DFT results

formula; functional; energy from the start [eV]
Si: the Si(001) surface with 1 B, 1 P, 1 Si and 1 H added, structure bdd94b; PBEsol; -2.18
SiO2: α-quartz with 3 C added, structure 6b2c42; PBEsol; -6.41